r2SCAN-D4//ωB97X-D3(BJ) predicts that the gas-phase dissociative ionization e⁻ + Hf(NEt2)4 → Hf(NEt2)3 + NEt2⁺ (rearranged) + 2 e⁻ (remark: not checked against measurements) has a thermochemical threshold at 0 K of 9.04 eV. PBE0-D3(BJ)//ωB97X-D3(BJ) gives the gas-phase dissociative electron attachment e⁻ + TeMeCl → TeCl + CH3⁻ (remark: not checked against measurements) a thermochemical threshold at 0 K of 2.29 eV.